Simulation summary

When Nb$_2$Ti$_2$CN$_3$ (Pm) is calculated with hybrid DFT (HSE06) (remark: doubtful: it includes the strain energy of another functional's geometry), the enthalpy of formation is -1.1 eV atom⁻¹.
When SrPb$_2$SnO (P4/mmm) is calculated with DFT (r2SCAN), the density is 8.223 g/cc, the mean NN distance is 2.716 Å, the cell length a is 5.110 Å, the unit-cell edge length c is 4.924 Å and the average nearest-neighbor distance at the 2-coordinate Pb site is 2.555 Å.
When CdI2-type VTe$_2$ ([1$\bar{1}$00], [11$\bar{2}$0] shear strain component = +4.5%) is calculated with rVV10, the lowest q = 0 optical phonon frequency ν$_{opt}$ (minus sign if imaginary) is 96.80 cm⁻¹.
When MnFeO3 (R3) is calculated with rVV10 (remark: doubtful: it includes the strain energy of another functional's geometry), the enthalpy of formation is -1.6 eV atom⁻¹.
When PN$_2$Cl$_5$ (P1) is calculated with PET-MAD-S 1.6+D3(BJ) (machine-learned potential), the volume is 26 Å³/atom.
When AgHg$_2$InS$_4$ (I$\bar{4}$2m) (+3% uniaxial deformation along [001]) is calculated with DFT (LDA), the lowest q = 0 optical phonon frequency ν$_{opt}$ (minus sign if imaginary) is 20.79 cm⁻¹.
When Fe$_3$Ga (Immm) (-1% uniaxial deformation along [010]) is calculated with DFT-PBEsol (remark: without LO-TO splitting), the highest optical phonon frequency at Γ is 301 cm⁻¹.
When Mn$_5$Fe (P$\bar{6}$2m) ([11$\bar{2}$0], [1$\bar{1}$00] shear strain component = +3.38%) is calculated with DFT-PBEsol (remark: without LO-TO splitting), the highest optical phonon frequency at Γ is 302 cm⁻¹.
When ZnTe (P6$_4$22) (+1.5% uniaxial deformation along [0001]) is calculated with DFT-PBEsol, the lowest q = 0 optical phonon frequency ν$_{opt}$ (minus sign if imaginary) is 43.20 cm⁻¹.
We ran DFT-PBEsol on BeZnS2 (P-4m2) (+3% biaxial strain in the (001) plane) (remark: without LO-TO splitting) and found that its highest optical phonon frequency at Γ is 539 cm⁻¹.
When LiTaTe$_2$ (P6$_3$/mmc) is calculated with DFT (LDA), the volume is 22 Å³/atom.
When Sn$_2$Cd$_3$Se$_2$Te$_3$ (R3m) is calculated with AM05, the theoretical E$_{gap}$ is 0.0 eV.